At the r²SCAN-D4//ωB97X-D3(BJ) level, the gas-phase dissociative electron attachment e⁻ + AlCl2(OMe) → AlCl(OMe) + Cl⁻ (remark: not checked against measurements) shows a 0 K thermochemical limit for the reaction of 1.37 eV. According to PBE0-D3(BJ)//ωB97X-D3(BJ), dissociative electron attachment to gas-phase CF$_3$CF=CH$_2$ forming CH$_2$CFCF$_2$⁻ + F (parent molecule: 2,3,3,3-tetrafluoropropene) (remark: not checked against measurements) has a 0 K thermochemical limit for the reaction of 3.83 eV. At the B2GP-PLYP-D3(BJ)//ωB97X-D3(BJ) level, the gas-phase ion-pair formation e⁻ + Zn(nBu) → Zn⁺ + nBu⁻ + e⁻ (remark: not checked against measurements) shows a 0 K thermochemical limit for the reaction of 9.85 eV. At the B2GP-PLYP-D3(BJ)//ωB97X-D3(BJ) level, the gas-phase ion-pair formation e⁻ + GaCl2(StBu) → GaCl(StBu)⁺ + Cl⁻ + e⁻ (remark: not checked against measurements) shows a 0 K thermochemical limit for the reaction of 7.66 eV.